When a Ga atom (neighbours O at 1.85, 1.88 and 1.90 Å; H at 1.53 Å; nearest metal Ga at 2.97 Å; 1.53 Å from the defect) at interstitial H (charge -1; as H on metal; nearest metals Ga at 1.5 Å, In at 3.0 Å, Ga at 3.2 Å, Ga at 3.4 Å and Ga at 3.5 Å) in amorphous InGaZnO4 of low density (4.75 g/cm³) is calculated with r²SCAN (remark: such values missed their lab check; a learned potential made the glass; usually not the lowest form at this charge), the nuclear quadrupole coupling constant C_Q of ⁷¹Ga is -31.5 MHz and the asymmetry η_Q of the quadrupole coupling tensor is 0.28. When an O atom (bonded to 3 Ga; 3.45 Å from the defect) at interstitial H (charge +1; as a hydroxyl; nearest metals Ga at 2.4 Å, Ga at 2.5 Å, In at 2.6 Å, In at 2.9 Å and In at 3.1 Å) in amorphous InGaO_x (In/Ga = 1/2) is calculated with HSE06 on r²SCAN geometries (remark: such values missed their lab check; a learned potential made the glass), the ¹⁷O NMR quadrupolar coupling parameter C_Q is 4.76 MHz. When the gas-phase reaction La(tBu)3 → La(tBu)2 + tBu is calculated with CCSD(T)//PBE0-D3(BJ) (remark: not checked against measurements; the program warned about an electronic state), the ΔH_diss(298 K) of the bond is 230.8 kJ mol⁻¹. We ran rev-vdW-DF2 on an adsorbed H atom on Rh(111) in the presence of preadsorbed ethylcyclopentadienyl (1.9 nm⁻²) (surface cell area 1.57 nm²) (remark: this method missed its lab check on clean surfaces; the clean surface's cell may differ in width) and found that its E_ads − E_ads(clean surface), positive if weaker is 0.03 eV. We ran harmonic transition-state theory on r²SCAN+rVV10//rev-vdW-DF2 on the reaction PF2* → PF* + F* on Co(0001) (remark: the same calculation in rev-vdW-DF2 missed its lab check on barriers) and found that its log10 of the rate constant of the forward reaction in s⁻¹ at 200 °C is 2.3, its log10 of the rate constant of the forward reaction in s⁻¹ at 300 °C is 4.2, its log10 of the rate constant of the forward reaction in s⁻¹ at 400 °C is 5.5 and its log10 of the backward rate constant in site⁻¹ s⁻¹ at 300 °C and unit coverages is 2.6. We ran HISS on oxygen vacancy with incorporated hydrogen near the interface of amorphous SiO2 on amorphous InGaZnO4, model 2 (1.8 Å into the a-SiO2 from interface 2) (remark: one site in one model; includes a wider rearrangement of the stack; not checked against measurements) and found that its hydrogen binding energy (positive when bound, relative to the free atom) for a charge-conserving reaction at q = +1 is 4.11 eV and its binding energy E_b referenced to an isolated H atom, positive for a bound state, for the Fermi level at the conduction band minimum of amorphous InGaZnO4 is 3.45 eV. We ran LC-ωPBE-D3(BJ)/SMD//B3LYP-D4 with no outer waters on the aqueous conversion of [Fe(C2H7O7P2)(H2O)4]²⁺ (octahedral, sextet, ligand bound by 2 phosphoryl O, protonated at alcohol O and phosphoryl O ×3) to [Fe(C2H7O7P2)(H2O)5]²⁺ (octahedral, sextet, ligand bound by 1 phosphoryl O, protonated at alcohol O and phosphoryl O ×3) (balanced by liquid water; ligand, in any protonation state: 1-hydroxyethane-1,1-diphosphonate) (remark: not checked against measurements) and found that its standard Gibbs free energy change at 25 °C is 9.9 kJ mol⁻¹. We ran HSE06 on r²SCAN+rVV10 geometries on w-AlN with a 180° domain wall on (11-20) (IDB with armchair geometry) (remark: not checked against measurements; small changes of the gap are unreliable) and found that its calculated bandgap energy (of a single domain, on the supercell's k-mesh) is 5.63 eV, its calculated bandgap energy (with the walls, on the supercell's k-mesh) is 5.50 eV, its valence-band edge shift with respect to the single domain is 0.11 eV and its conduction band edge energy referenced to the single-domain conduction band edge is -0.02 eV. When a supported Pt_6 cluster on bare MgO(100) (adsorbed without reacting with the surface) is calculated with r²SCAN+rVV10 (remark: this method missed its lab check; the program warned about an electronic state; the flat form isn't level), the energy of the heaped or upright form less the flat-lying form is -1.99 eV. When charge-compensated Gd/Si co-doped polar orthorhombic Hf0.5Zr0.5O2 (Pca2_1) with Gd on 12.5% and Si on 6.25% of cation sites and vacancies on 3.12% of O sites (0 GPa, Hf13Zr13Gd4Si2O62 quasirandom supercell, single configuration) is calculated with r²SCAN+rVV10 (remark: a more distorted form of the stress-free polar phase is lower), the mean Bader net atomic charge on gadolinium is 2.22 e, the mean Bader net atomic charge on hafnium is 2.72 e, the mean Bader net atomic charge on zirconium is 2.68 e, the mean Bader net atomic charge on silicon is 3.30 e and the mean Bader net atomic charge on oxygen is -1.38 e. When Nb5Sb4 (I4/m) (r2SCAN structure) is calculated with r²SCAN with spin–orbit coupling, the average carrier speed at the Fermi level is 3.58 ×10⁵ m/s. We ran ωB97X-D3(BJ) on gaseous Ge(CH2Ph)Cl3 (name: (benzyl)trichlorogermane) and found that its Ge–C interatomic distance (central atom to ligand) is 1.935 angstrom, its Ge–Cl interatomic distance (central atom to ligand) is 2.131 angstrom, its C–Ge–Cl valence angle is 111 deg, its minimum bond angle θ(Cl–Ge–Cl) is 107 deg and its largest chlorine–germanium–chlorine bond angle is 108 deg. We ran ωB97M-V//ωB97X-D3(BJ) on the gas-phase EI fragmentation pathway GaHBr2 + e⁻ → GaBr2 + H⁺ + 2e⁻ (remark: not checked against measurements) and found that its thermodynamic threshold energy at 0 K is 16.61 eV. When the reactant complex of the gas-phase abstraction WO2Cl2 + SiH3 → WO2Cl + SiH3Cl (doublet) is calculated with ωB97X-D3(BJ), the S − S(separated reactants) at 298 K and 1 bar is -141.2 J/(mol K), the W···Si separation in the additional bonding contact between the reactants is 2.74 angstrom, the Mayer bond order of the extra tungsten–silicon bond connecting the two reactant fragments is 0.46, the Hirshfeld charge of the first reactant fragment is -0.17 e and the summed atomic spin populations Σρ_spin of the reactant 1 fragment is 0.57. When an H atom (neighbours Ga at 1.56 Å (which has 3 O); nearest O at 2.53 and 2.62 Å) at interstitial H (charge -1; as H on metal; nearest metals Ga at 1.6 Å, Zn at 2.4 Å, Ga at 3.0 Å, Ga at 3.2 Å and Zn at 3.3 Å) in amorphous Ga-Zn oxide (Ga:Zn = 1:1) is calculated with LAK on r²SCAN geometries (remark: such values missed their lab check, which had only other elements; a learned potential made the glass; usually not the lowest form at this charge), the ²H C_Q is 0.074 MHz and the asymmetry η_Q of the quadrupole coupling tensor is 0.08. We ran PBEsol on NbPd2 (Immm) and found that its cell length a is 2.8038 angstrom, its unit-cell edge length b is 3.911 angstrom and its cell length c is 8.3478 angstrom.